Relaxed structures from a DFT study of Cu substituting for Al at the coincidence interface of Al-terminated θ-CuAl2(001) with TiN(001)

They can include metastable forms and reference structures, such as a clean host or a free molecule. Learned potentials proposed many of the starting structures, and made any amorphous part.

A slab (Al47Cu25N32Ti32), relaxed in r2SCAN with the first 28 atoms held:
136
Lattice="6.0007 6.0007 0 -6.0007 6.0007 0 0 0 34.26" pbc="T T F"
N 0.001 3.001 12.831
N -2.999 6.002 12.831
N 3.002 6.001 12.831
N 0.001 9.002 12.831
N 0.001 0.001 12.852
Ti 1.492 1.51 12.868
N -2.999 3.001 12.852
N 3.002 3.001 12.852
Ti -4.491 4.51 12.868
Ti -1.49 4.492 12.868
Ti 1.51 4.51 12.868
N 0.001 6.001 12.852
Ti -1.508 7.493 12.868
Ti 1.492 7.511 12.868
Ti 4.493 7.492 12.868
Ti -1.49 10.493 12.868
Cu 0.001 0.001 14.768
Cu -2.999 3.001 14.768
Cu 3.002 3.001 14.768
Cu 0.001 6.001 14.768
Al 0.996 2.006 15.966
Al -0.994 3.996 15.966
Al -3.994 5.006 15.966
Al 2.007 5.006 15.966
Al -2.004 6.997 15.966
Al 3.997 6.996 15.966
Al 0.996 8.007 15.966
Al -0.994 9.997 15.966
N -1.499 1.501 6.491
N 1.501 1.501 6.492
N -4.499 4.501 6.491
N -1.499 4.501 6.492
N 1.501 4.501 6.491
N 4.502 4.501 6.492
N -1.499 7.502 6.491
N 1.501 7.501 6.492
Ti 0.001 0.001 6.654
Ti -2.999 3.001 6.654
Ti 0.001 3.001 6.652
Ti 3.002 3.001 6.654
Ti -2.999 6.001 6.652
Ti 0.001 6.001 6.654
Ti 3.002 6.001 6.652
Ti 0.001 9.002 6.652
N 0.001 0.001 8.641
N -2.999 3.001 8.641
N 0.001 3.001 8.629
N 3.001 3.001 8.641
N -2.999 6.001 8.629
N 0.001 6.001 8.641
N 3.001 6.002 8.629
N 0.001 9.002 8.629
Ti -1.5 1.5 8.662
Ti 1.501 1.502 8.661
Ti -4.499 4.502 8.661
Ti -1.499 4.501 8.661
Ti 1.501 4.502 8.662
Ti 4.502 4.501 8.661
Ti -1.499 7.5 8.661
Ti 1.501 7.502 8.661
Ti 0.001 3.001 10.743
Ti -2.999 6.001 10.743
Ti 3.001 6.001 10.743
Ti 0.001 9.002 10.743
Ti 0.001 0 10.751
N 1.5 1.502 10.802
Ti -2.999 3.001 10.751
Ti 3.002 3.001 10.751
N -4.498 4.503 10.803
N -1.497 4.5 10.802
N 1.503 4.503 10.803
Ti 0.001 6.002 10.751
N -1.501 7.5 10.802
N 1.5 7.503 10.802
N 4.5 7.5 10.803
N -1.497 10.5 10.802
Cu 0.001 0 17.172
Cu -2.997 3.001 17.176
Cu 3.002 3.001 17.172
Cu 0.002 6.001 17.176
Al 3.956 5.045 18.346
Al -0.952 2.045 18.355
Al 0.955 3.957 18.356
Al -2.043 5.045 18.354
Al -3.955 6.958 18.352
Al 2.046 6.959 18.356
Al -0.951 8.046 18.356
Al 0.954 9.957 18.354
Cu -0.001 0.003 19.562
Cu -3.001 3.002 19.569
Cu 3 3.003 19.562
Cu 0.001 6.001 19.57
Al 0.973 2.028 20.741
Al -0.957 3.959 20.745
Al -3.962 5.047 20.741
Al 2.037 5.039 20.747
Al -2.044 6.963 20.741
Al 3.962 6.968 20.747
Al 0.96 8.041 20.744
Al -0.961 9.965 20.73
Cu -2.992 3.012 21.95
Cu 5.999 6 21.942
Cu -2.998 9.002 21.942
Cu -0.007 5.994 21.952
Al 3.942 5.06 23.121
Al 2.027 6.977 23.137
Al -0.964 8.045 23.133
Al 0.957 9.968 23.131
Al -0.949 2.043 23.166
Al 0.962 3.949 23.167
Al -2.072 5.076 23.15
Al -4.023 7.025 23.22
Cu -3.008 3.024 24.34
Cu 3.017 3.042 24.331
Cu -0.021 6.011 24.342
Cu 5.96 5.989 24.331
Cu 0.869 2.138 25.39
Al -0.912 3.916 25.514
Al -3.979 5.086 25.473
Al 2.024 5.064 25.494
Al -2.081 6.981 25.478
Al 3.936 6.978 25.495
Al 0.957 8.049 25.493
Al -0.937 9.941 25.494
Cu -2.972 3.029 26.8
Cu 3.044 3.045 26.758
Cu -0.027 5.978 26.805
Cu 5.954 5.962 26.757
Al -4.072 7.071 27.601
Al -0.862 2.057 27.689
Al 0.953 3.869 27.695
Al 3.854 5.146 27.712
Al -2.207 5.208 27.692
Al -0.907 8.075 27.727
Al 0.945 9.923 27.731
Al 2.022 6.982 27.775

A slab (Al47Cu25N32Ti32), relaxed in r2SCAN with the first 28 atoms held:
136
Lattice="6.0007 6.0007 0 -6.0007 6.0007 0 0 0 34.26" pbc="T T F"
N 0.001 3.001 12.831
N -2.999 6.002 12.831
N 3.002 6.001 12.831
N 0.001 9.002 12.831
N 0.001 0.001 12.852
Ti 1.492 1.51 12.868
N -2.999 3.001 12.852
N 3.002 3.001 12.852
Ti -4.491 4.51 12.868
Ti -1.49 4.492 12.868
Ti 1.51 4.51 12.868
N 0.001 6.001 12.852
Ti -1.508 7.493 12.868
Ti 1.492 7.511 12.868
Ti 4.493 7.492 12.868
Ti -1.49 10.493 12.868
Cu 0.001 0.001 14.768
Cu -2.999 3.001 14.768
Cu 3.002 3.001 14.768
Cu 0.001 6.001 14.768
Al 0.996 2.006 15.966
Al -0.994 3.996 15.966
Al -3.994 5.006 15.966
Al 2.007 5.006 15.966
Al -2.004 6.997 15.966
Al 3.997 6.996 15.966
Al 0.996 8.007 15.966
Al -0.994 9.997 15.966
N -1.499 1.501 6.492
N 1.501 1.501 6.493
N -4.5 4.501 6.492
N -1.499 4.501 6.493
N 1.501 4.501 6.492
N 4.502 4.501 6.493
N -1.499 7.502 6.492
N 1.501 7.502 6.493
Ti 0.001 0.001 6.655
Ti -3 3.001 6.655
Ti 0.001 3.001 6.654
Ti 3.001 3.001 6.655
Ti -3 6.001 6.654
Ti 0.001 6.002 6.655
Ti 3.001 6.001 6.654
Ti 0.001 9.002 6.654
N 0.001 0.001 8.643
N -2.999 3.001 8.643
N 0.001 3.001 8.63
N 3.001 3.001 8.642
N -2.999 6.001 8.63
N 0.001 6.001 8.642
N 3.001 6.001 8.63
N 0.001 9.002 8.63
Ti -1.5 1.5 8.662
Ti 1.501 1.501 8.662
Ti -4.499 4.502 8.662
Ti -1.499 4.5 8.662
Ti 1.501 4.502 8.662
Ti 4.502 4.501 8.662
Ti -1.5 7.501 8.662
Ti 1.501 7.502 8.662
Ti 0.001 3.001 10.744
Ti -2.999 6.002 10.744
Ti 3.001 6.001 10.745
Ti 0.001 9.002 10.744
Ti 0.001 0.001 10.751
N 1.5 1.502 10.803
Ti -2.999 3.001 10.752
Ti 3.002 3.001 10.752
N -4.498 4.503 10.803
N -1.498 4.5 10.802
N 1.503 4.503 10.803
Ti 0.001 6.002 10.752
N -1.501 7.5 10.803
N 1.5 7.503 10.802
N 4.5 7.5 10.803
N -1.497 10.5 10.803
Cu 0.001 0.001 17.179
Cu -2.999 3.001 17.177
Cu 3.002 3.001 17.173
Cu 0.001 6.001 17.171
Al -0.952 8.048 18.35
Al -0.952 2.045 18.361
Al 0.955 3.956 18.352
Al -2.045 5.044 18.353
Al 3.961 5.043 18.358
Al -3.955 6.96 18.359
Al 2.047 6.96 18.354
Al 0.952 9.956 18.361
Cu -2.999 3.003 19.574
Cu 3.001 3.004 19.566
Cu -5.998 6.002 19.579
Cu 0.003 6.002 19.558
Al 0.963 2.039 20.748
Al -0.958 3.96 20.739
Al 2.044 5.044 20.731
Al -2.038 6.967 20.73
Al 0.965 8.044 20.744
Al -3.961 5.038 20.758
Al 3.969 6.968 20.754
Al -0.957 9.969 20.75
Cu 3.003 3.009 21.949
Cu 0.002 6.005 21.931
Cu 0.002 0.004 21.972
Cu -2.996 3.001 21.965
Al 0.955 3.956 23.13
Al -2.049 5.046 23.136
Al -0.943 8.069 23.126
Al -0.965 2.03 23.182
Al 3.987 5.04 23.177
Al -3.964 6.97 23.151
Al 2.059 6.963 23.151
Al 0.967 9.974 23.179
Cu 0.002 6.023 24.299
Cu -2.982 9.011 24.337
Cu 0.013 0.013 24.391
Cu -2.988 3.004 24.373
Al 2.055 5.072 25.443
Al 0.975 2.068 25.508
Al -0.915 3.973 25.481
Al -3.961 5.041 25.541
Al -2.06 6.947 25.473
Al 0.946 8.088 25.497
Al 3.986 6.976 25.605
Al -0.987 10.031 25.631
Cu -0.014 6.032 26.721
Cu -3.01 8.958 26.777
Cu -0.001 0.053 26.897
Cu -2.952 3.007 26.851
Cu 3.65 5.214 27.471
Al -0.671 2.328 27.743
Al -0.945 8.059 27.749
Al -1.999 5.069 27.777
Al -3.875 6.892 27.77
Al 1.998 6.973 27.808
Al 0.913 9.895 27.775
Al 1.215 4.234 27.921

A slab (Al47Cu25N32Ti32), relaxed in r2SCAN with the first 28 atoms held:
136
Lattice="6.0007 6.0007 0 -6.0007 6.0007 0 0 0 34.26" pbc="T T F"
N 0.001 3.001 12.831
N -2.999 6.002 12.831
N 3.002 6.001 12.831
N 0.001 9.002 12.831
N 0.001 0.001 12.852
Ti 1.492 1.51 12.868
N -2.999 3.001 12.852
N 3.002 3.001 12.852
Ti -4.491 4.51 12.868
Ti -1.49 4.492 12.868
Ti 1.51 4.51 12.868
N 0.001 6.001 12.852
Ti -1.508 7.493 12.868
Ti 1.492 7.511 12.868
Ti 4.493 7.492 12.868
Ti -1.49 10.493 12.868
Cu 0.001 0.001 14.768
Cu -2.999 3.001 14.768
Cu 3.002 3.001 14.768
Cu 0.001 6.001 14.768
Al 0.996 2.006 15.966
Al -0.994 3.996 15.966
Al -3.994 5.006 15.966
Al 2.007 5.006 15.966
Al -2.004 6.997 15.966
Al 3.997 6.996 15.966
Al 0.996 8.007 15.966
Al -0.994 9.997 15.966
Cu -0.959 10.531 4.642
N -1.499 1.509 6.508
N -4.469 4.502 6.539
N -1.494 4.502 6.499
N 1.496 4.502 6.502
N 4.435 4.497 6.527
N -4.498 7.499 6.491
N -1.499 7.495 6.506
N 1.504 7.505 6.489
Ti 2.981 2.986 6.648
Ti -5.96 6.039 6.582
Ti 2.978 6.018 6.646
Ti 0.04 8.967 6.588
Ti -2.984 3.012 6.66
Ti -0.011 3.013 6.654
Ti -2.982 5.99 6.659
Ti -0.009 5.992 6.654
N -2.996 3.002 8.645
N 0.001 3.001 8.631
N 3.002 3.001 8.642
N -5.998 6.001 8.62
N -2.996 6.001 8.634
N 0.002 6.002 8.642
N 3.001 6.003 8.63
N 0.003 9.003 8.611
Ti -1.477 10.502 8.633
Ti -1.497 4.501 8.672
Ti 1.511 4.502 8.667
Ti -4.506 7.492 8.664
Ti -1.488 7.523 8.662
Ti 1.494 7.514 8.662
Ti 4.514 7.478 8.662
Ti 1.474 10.505 8.658
Ti 0 3.006 10.743
Ti -2.994 6 10.745
Ti 2.996 6.006 10.745
Ti 0.005 8.997 10.75
Ti 0.004 0.005 10.761
N -1.5 1.499 10.803
N 1.501 1.502 10.802
Ti -2.995 3.002 10.754
Ti 2.997 2.999 10.752
N -4.496 4.503 10.803
N -1.497 4.5 10.806
N 1.504 4.503 10.804
Ti 0.001 5.998 10.752
N -1.501 7.5 10.803
N 1.5 7.503 10.802
N -1.499 10.501 10.793
Cu 0.001 0.001 17.173
Cu -2.999 3 17.176
Cu 3.002 3.002 17.173
Cu 0.002 6.001 17.176
Al -0.952 2.046 18.357
Al 0.955 3.955 18.358
Al -2.045 5.045 18.355
Al 3.96 5.04 18.357
Al -3.954 6.959 18.356
Al 2.043 6.96 18.359
Al -0.951 8.046 18.356
Al 0.952 9.956 18.356
Cu 0.001 0.001 19.566
Cu -2.999 3.003 19.568
Cu -0.001 6.001 19.569
Cu -2.998 9 19.567
Al 0.967 2.035 20.746
Al -0.956 3.959 20.748
Al -3.963 5.036 20.745
Al 2.036 5.037 20.744
Al -2.037 6.964 20.747
Al 3.964 6.965 20.742
Al -0.954 9.96 20.741
Al 0.963 8.038 20.758
Cu -2.995 3.003 21.955
Cu -5.998 5.999 21.953
Cu -0.003 5.998 21.957
Cu -2.996 9.002 21.954
Al -0.957 2.038 23.142
Al 0.966 3.962 23.145
Al 3.97 5.034 23.147
Al -2.035 5.037 23.166
Al -3.954 6.958 23.154
Al 2.046 6.957 23.154
Al -0.947 8.047 23.154
Al 0.956 9.949 23.152
Cu 0.003 11.991 24.348
Cu 0.018 5.998 24.359
Cu -2.987 8.999 24.35
Cu 3.005 8.988 24.357
Al 0.941 2.058 25.501
Al -0.956 3.958 25.532
Al -3.948 5.044 25.505
Al 2.077 5.04 25.489
Al 3.966 6.927 25.482
Al -2.04 6.953 25.506
Al 0.937 8.067 25.528
Al -1.012 10.014 25.619
Cu 0.015 0.032 26.791
Cu 2.965 2.987 26.792
Cu 0.02 6.026 26.828
Cu 2.977 8.993 26.823
Al 2.283 6.732 27.663
Al -0.94 2.076 27.773
Al 0.91 3.922 27.765
Al -2.063 5.072 27.784
Al -3.927 6.927 27.785
Al -0.944 8.103 27.762
Al 0.896 9.941 27.756

A slab (Al47Cu25N32Ti32), relaxed in r2SCAN with the first 28 atoms held:
136
Lattice="6.0007 6.0007 0 -6.0007 6.0007 0 0 0 34.26" pbc="T T F"
N 0.001 3.001 12.831
N -2.999 6.002 12.831
N 3.002 6.001 12.831
N 0.001 9.002 12.831
N 0.001 0.001 12.852
Ti 1.492 1.51 12.868
N -2.999 3.001 12.852
N 3.002 3.001 12.852
Ti -4.491 4.51 12.868
Ti -1.49 4.492 12.868
Ti 1.51 4.51 12.868
N 0.001 6.001 12.852
Ti -1.508 7.493 12.868
Ti 1.492 7.511 12.868
Ti 4.493 7.492 12.868
Ti -1.49 10.493 12.868
Cu 0.001 0.001 14.768
Cu -2.999 3.001 14.768
Cu 3.002 3.001 14.768
Cu 0.001 6.001 14.768
Al 0.996 2.006 15.966
Al -0.994 3.996 15.966
Al -3.994 5.006 15.966
Al 2.007 5.006 15.966
Al -2.004 6.997 15.966
Al 3.997 6.996 15.966
Al 0.996 8.007 15.966
Al -0.994 9.997 15.966
Cu 4.517 6.006 4.369
N 1.499 1.503 6.497
N -1.498 4.506 6.499
N 1.505 4.498 6.495
N -1.499 7.497 6.499
N 1.504 7.505 6.495
N 1.499 10.499 6.496
N -1.499 1.552 6.573
Ti -3.001 6.002 6.647
Ti 0.005 6.001 6.648
Ti 3.009 6.001 6.558
Ti 5.997 6 6.554
N -1.499 10.451 6.572
Ti -3.001 3.009 6.655
Ti 0.002 3.007 6.654
Ti -3 8.995 6.656
Ti 0.003 8.993 6.654
N -3 3.003 8.642
N 0.003 3.003 8.631
N -3.002 6.001 8.626
N 0.005 6.002 8.637
N 3.006 6.001 8.61
N 5.998 6.001 8.621
N -2.999 9 8.643
N 0.003 8.999 8.63
Ti 1.483 1.487 8.659
Ti -4.518 4.517 8.659
Ti -1.498 4.5 8.662
Ti 1.521 4.516 8.659
Ti 4.502 4.526 8.655
Ti -1.5 7.5 8.662
Ti 1.522 7.487 8.657
Ti 4.504 7.476 8.655
Ti 0.002 3.006 10.745
Ti -2.995 6 10.741
Ti -0.003 6.002 10.749
Ti 0.004 8.996 10.745
N -1.501 1.501 10.804
N 1.5 1.502 10.802
Ti -3.001 3.006 10.754
N -4.498 4.503 10.802
N -1.497 4.5 10.802
N 1.504 4.503 10.802
Ti -5.995 6 10.764
Ti 2.998 6.003 10.753
N -1.5 7.499 10.803
N 1.5 7.503 10.802
Ti -2.999 8.997 10.752
N -1.497 10.498 10.804
Cu 0.001 0 17.173
Cu -2.999 3 17.176
Cu 3.002 3.002 17.173
Cu 0.002 6.001 17.177
Al -0.951 2.046 18.357
Al 0.955 3.954 18.357
Al -2.044 5.044 18.355
Al 3.962 5.04 18.358
Al -3.953 6.958 18.355
Al 2.044 6.959 18.359
Al -0.951 8.045 18.356
Al 0.953 9.955 18.356
Cu -2.998 3.001 19.568
Cu -5.997 6.001 19.566
Cu 0 6 19.569
Cu -2.997 8.999 19.568
Al 0.97 2.033 20.747
Al -0.954 3.957 20.747
Al -3.961 5.035 20.745
Al 2.038 5.036 20.743
Al -2.035 6.962 20.748
Al 3.967 6.964 20.742
Al -0.951 9.958 20.74
Al 0.965 8.037 20.759
Cu -2.993 3.001 21.955
Cu -5.996 5.997 21.953
Cu -0.001 5.996 21.957
Cu -2.993 9 21.954
Al -0.955 2.036 23.142
Al 0.969 3.959 23.145
Al 3.973 5.032 23.148
Al -2.033 5.035 23.166
Al -3.952 6.956 23.154
Al 2.047 6.955 23.154
Al -0.944 8.044 23.155
Al 0.958 9.946 23.152
Cu 0.006 11.989 24.348
Cu 0.02 5.996 24.36
Cu -2.984 8.997 24.35
Cu 3.007 8.986 24.358
Al 0.945 2.057 25.501
Al -0.953 3.955 25.532
Al -3.945 5.042 25.505
Al 2.08 5.038 25.489
Al 3.968 6.924 25.483
Al -2.037 6.95 25.507
Al 0.94 8.064 25.529
Al -1.009 10.012 25.62
Cu 0.018 0.031 26.79
Cu 2.969 2.985 26.793
Cu 0.022 6.023 26.829
Cu 2.98 8.989 26.824
Al 2.286 6.729 27.665
Al -0.935 2.075 27.772
Al 0.915 3.921 27.767
Al -2.061 5.068 27.785
Al -3.924 6.925 27.785
Al -0.94 8.102 27.762
Al 0.9 9.94 27.758

A slab (Al47Cu25N32Ti32), relaxed in r2SCAN with the first 28 atoms held:
136
Lattice="6.0007 6.0007 0 -6.0007 6.0007 0 0 0 34.26" pbc="T T F"
N 0.001 3.001 12.831
N -2.999 6.002 12.831
N 3.002 6.001 12.831
N 0.001 9.002 12.831
N 0.001 0.001 12.852
Ti 1.492 1.51 12.868
N -2.999 3.001 12.852
N 3.002 3.001 12.852
Ti -4.491 4.51 12.868
Ti -1.49 4.492 12.868
Ti 1.51 4.51 12.868
N 0.001 6.001 12.852
Ti -1.508 7.493 12.868
Ti 1.492 7.511 12.868
Ti 4.493 7.492 12.868
Ti -1.49 10.493 12.868
Cu 0.001 0.001 14.768
Cu -2.999 3.001 14.768
Cu 3.002 3.001 14.768
Cu 0.001 6.001 14.768
Al 0.996 2.006 15.966
Al -0.994 3.996 15.966
Al -3.994 5.006 15.966
Al 2.007 5.006 15.966
Al -2.004 6.997 15.966
Al 3.997 6.996 15.966
Al 0.996 8.007 15.966
Al -0.994 9.997 15.966
Cu -2.994 6.009 4.042
N -1.497 1.502 6.495
N 1.487 1.514 6.532
N -1.484 4.488 6.531
N 1.5 4.5 6.495
Ti -2.999 6.002 6.471
N -1.485 7.515 6.532
N 1.5 7.503 6.496
N -1.497 10.501 6.496
N 1.488 10.489 6.531
Ti 0.001 0.001 6.643
Ti -2.999 3.001 6.641
Ti 3.001 3 6.642
Ti 0.001 6.001 6.642
Ti 3.001 6.001 6.648
Ti 0.001 3.001 6.658
Ti 0.001 9.002 6.659
N 0.002 0.001 8.636
N -2.999 3.003 8.637
N 0.001 3.001 8.629
N -2.999 6.002 8.617
N 0.001 6.001 8.636
N 3.001 6.001 8.626
N -3 9 8.636
N 0.001 9.002 8.63
Ti -1.499 1.503 8.658
Ti -4.47 4.528 8.656
Ti -1.529 4.529 8.656
Ti 1.501 4.499 8.658
Ti -4.47 7.474 8.657
Ti -1.527 7.474 8.657
Ti 1.501 7.506 8.658
Ti -1.498 10.498 8.658
Ti 0.001 3.001 10.746
Ti 3 3.005 10.75
Ti 3.002 6.001 10.741
Ti 5.998 6.002 10.75
Ti 0.001 9.002 10.746
N -1.5 1.499 10.801
N 1.498 1.503 10.803
Ti -2.998 2.997 10.751
N -4.499 4.502 10.803
N -1.496 4.499 10.802
N 1.503 4.503 10.801
Ti -2.999 6.001 10.763
Ti 0.005 6 10.751
N -1.499 7.5 10.803
N 1.499 7.503 10.801
N -1.497 10.5 10.801
Cu 0.001 0 17.173
Cu -2.999 3 17.176
Cu 3.002 3.001 17.173
Cu 0.002 6.001 17.176
Al -0.952 2.045 18.357
Al 0.954 3.954 18.357
Al -2.046 5.045 18.356
Al 3.961 5.039 18.357
Al -3.955 6.958 18.356
Al 2.043 6.959 18.359
Al -0.951 8.046 18.356
Al 0.953 9.955 18.355
Cu -2.999 3.002 19.568
Cu -5.999 6.001 19.566
Cu -0.001 6 19.569
Cu -2.999 8.999 19.568
Al 0.967 2.033 20.746
Al -0.956 3.957 20.748
Al -3.963 5.035 20.745
Al 2.036 5.036 20.744
Al -2.037 6.963 20.747
Al 3.964 6.964 20.742
Al -0.954 9.958 20.74
Al 0.963 8.036 20.759
Cu -2.995 3.001 21.955
Cu -0.003 5.996 21.957
Cu -2.996 9 21.954
Cu 0.002 11.998 21.953
Al -0.957 2.036 23.142
Al 0.966 3.96 23.145
Al 3.97 5.033 23.148
Al -2.036 5.035 23.166
Al -3.955 6.957 23.154
Al 2.045 6.956 23.154
Al -0.947 8.045 23.155
Al 0.956 9.946 23.152
Cu -2.987 8.998 24.35
Cu 0.003 11.989 24.347
Cu 0.017 5.997 24.36
Cu 3.005 8.986 24.357
Al 0.941 2.057 25.501
Al -0.956 3.956 25.532
Al -3.948 5.042 25.504
Al 2.076 5.039 25.489
Al 3.966 6.925 25.483
Al -2.041 6.951 25.506
Al 0.937 8.065 25.529
Al -1.012 10.013 25.62
Cu 0.015 0.031 26.79
Cu 2.966 2.986 26.792
Cu 0.018 6.024 26.829
Cu 2.977 8.989 26.823
Al 2.282 6.729 27.665
Al -0.937 2.076 27.771
Al 0.912 3.922 27.766
Al -2.066 5.069 27.784
Al -3.928 6.926 27.785
Al -0.943 8.104 27.761
Al 0.898 9.941 27.758

A slab (Al47Cu25N32Ti32), relaxed in r2SCAN with the first 28 atoms held:
136
Lattice="6.0007 6.0007 0 -6.0007 6.0007 0 0 0 34.26" pbc="T T F"
N 0.001 3.001 12.831
N -2.999 6.002 12.831
N 3.002 6.001 12.831
N 0.001 9.002 12.831
N 0.001 0.001 12.852
Ti 1.492 1.51 12.868
N -2.999 3.001 12.852
N 3.002 3.001 12.852
Ti -4.491 4.51 12.868
Ti -1.49 4.492 12.868
Ti 1.51 4.51 12.868
N 0.001 6.001 12.852
Ti -1.508 7.493 12.868
Ti 1.492 7.511 12.868
Ti 4.493 7.492 12.868
Ti -1.49 10.493 12.868
Cu 0.001 0.001 14.768
Cu -2.999 3.001 14.768
Cu 3.002 3.001 14.768
Cu 0.001 6.001 14.768
Al 0.996 2.006 15.966
Al -0.994 3.996 15.966
Al -3.994 5.006 15.966
Al 2.007 5.006 15.966
Al -2.004 6.997 15.966
Al 3.997 6.996 15.966
Al 0.996 8.007 15.966
Al -0.994 9.997 15.966
N -1.499 1.501 6.492
N 1.501 1.501 6.493
N -4.499 4.501 6.492
N -1.499 4.501 6.493
N 1.502 4.501 6.492
N 4.502 4.501 6.493
N -1.499 7.502 6.492
N 1.501 7.502 6.493
Ti 0.001 0.001 6.656
Ti -2.999 3.001 6.655
Ti 0.001 3.001 6.654
Ti 3.002 3.001 6.656
Ti -2.999 6.001 6.654
Ti 0.001 6.001 6.655
Ti 3.002 6.002 6.654
Ti 0.002 9.002 6.654
N 0.001 0.001 8.642
N -2.999 3.001 8.643
N 0.001 3.001 8.63
N 3.002 3.001 8.643
N -2.999 6.001 8.63
N 0.001 6.001 8.643
N 3.002 6.001 8.63
N 0.002 9.002 8.63
Ti -1.499 1.5 8.662
Ti 1.502 1.502 8.662
Ti -4.498 4.502 8.662
Ti -1.499 4.501 8.662
Ti 1.502 4.502 8.662
Ti -1.499 7.501 8.662
Ti 1.502 7.502 8.662
Ti -1.499 10.501 8.662
Ti 0.001 3.001 10.744
Ti -2.999 6.001 10.744
Ti 3.001 6.002 10.745
Ti 0.002 9.002 10.744
Ti 0.001 0.001 10.751
N -1.5 1.499 10.803
N 1.5 1.503 10.803
Ti -2.999 3.001 10.752
Ti 3.002 3.001 10.751
N -4.498 4.503 10.803
N -1.497 4.5 10.802
N 1.503 4.503 10.803
Ti 0.001 6.002 10.752
N -1.5 7.5 10.803
N 1.5 7.503 10.802
N -1.497 10.5 10.803
Cu -2.998 3.001 17.171
Cu 3.003 3.002 17.179
Cu -5.998 6.002 17.173
Cu 0.002 6.001 17.177
Al 0.954 9.957 18.349
Al -0.95 2.046 18.351
Al 0.956 3.957 18.361
Al -2.042 5.045 18.352
Al 3.959 5.043 18.358
Al -3.954 6.96 18.359
Al 2.044 6.958 18.353
Al -0.949 8.048 18.36
Cu 0 0.003 19.566
Cu -2.998 3 19.557
Cu 0.001 6.003 19.573
Cu -2.997 9.001 19.58
Al 0.966 2.041 20.749
Al -0.953 3.962 20.737
Al -3.962 5.041 20.728
Al 3.961 6.96 20.731
Al 0.96 8.038 20.744
Al 2.037 5.036 20.755
Al -2.035 6.966 20.759
Al -0.96 9.965 20.751
Cu -0.001 0.003 21.949
Cu -2.999 3.002 21.929
Cu 3.003 3.006 21.973
Cu 0.003 6 21.964
Al -0.947 2.051 23.128
Al -2.04 5.053 23.133
Al 2.043 6.946 23.149
Al 0.937 9.947 23.124
Al 0.978 3.971 23.182
Al 3.967 5.022 23.178
Al -3.961 6.971 23.152
Al -0.967 8.038 23.179
Cu 2.986 9.005 24.295
Cu -0.001 11.99 24.337
Cu 0.004 5.994 24.371
Cu -3.004 8.994 24.393
Al 3.938 6.951 25.442
Al 0.942 2.033 25.512
Al -0.965 3.923 25.477
Al -3.938 5.064 25.47
Al -2.033 6.966 25.543
Al 0.92 8.062 25.496
Al 2.032 5.023 25.605
Al -1.02 9.997 25.631
Cu 2.978 9.016 26.714
Cu -5.945 6.018 26.778
Cu -0.001 5.963 26.849
Cu 2.953 3.007 26.899
Cu 3.798 5.353 27.471
Al 0.677 3.682 27.742
Al -2.05 4.99 27.781
Al -3.871 6.869 27.765
Al 2.037 7.005 27.803
Al -0.883 8.104 27.773
Al 0.96 9.957 27.751
Al -1.23 1.792 27.921
